First-principles data

- orthorhombic intermetallic NaNiGa2 [Cmcm]: r²SCAN+rVV10 average volume per atom 17.8 Å³ per atom